Computed values

crystal & symmetry & case & method & remark & result \\
\hline
cubic NiAg₇Al₈ & Pm3̄m, no. 221 & - & PET-OMat-S (machine-learned potential) & doubtful: the cell and its end members may not have kept one structure & mixing energy relative to NiAl and AgAl in the Pm3̄m structure 15.24 meV per atom \\
trigonal MgZn₂P₂ & P3̄m1, no. 164 & - & r²SCAN & - & ΔE_f -0.48 eV per atom \\
LaRh2GaGe & I4mm & Zn substituting for Ga, 1 in 5 & r²SCAN & - & cell parameter a 4.253 Å; c lattice constant 10.37 Å; mean distance between the dopant and its 5 nearest neighbours 2.545 Å; volume change per atom -0.161 % \\
rhombohedral La₃PbC & R3̄m, no. 166 & In_Pb, substituted fraction x = 1/7 & r2SCAN+SOC & - & DOS near E_F (about ±0.4 eV) 0.491 states/eV per atom \\
monoclinic Pb₃S₂Se (010) surface & P2₁/m, no. 11 & 6.0 Å thick & HSE & - & theoretical smallest direct gap 2.145 eV \\
CaAgCuSi₂ & - & (100) film, about 8 Å thick, with cadmium in place of the outermost silver & HSE & - & theoretical band-gap energy 0.00 eV \\
cubic MgScAu₂ (110) surface & Fm3̄m, no. 225 & 14.0 Å thick & HSE & doubtful: it includes the strain energy of another functional's geometry & surface energy 1.11 J/m2 \\
orthorhombic MgB₄ (magnesium tetraboride) & Pnma, no. 62 & Ni_B (4-fold site), substituted fraction x = 1/32 & r²SCAN & - & theoretical highest occupied to lowest unoccupied eigenvalue gap 0.000 eV \\
MoRu4Al3 & I4/mmm & - & r²SCAN & - & cell parameter a 4.258 Å; c lattice constant 12.04 Å \\
Mg2Pb2SnS5 & R3m & - & r²SCAN & - & electron effective mass m* 0.33 m0 \\
TiNi2CuAl2 & Amm2 & neutral Cu-on-Ti antisite, 24-atom cell & r2SCAN+rVV10 & - & DOS near E_F (about ±0.4 eV) 0.568 states/eV per atom \\
orthorhombic Pb₂SBr₂ & Cmcm, no. 63 & - & HSE & - & theoretical band-gap energy 2.42 eV \\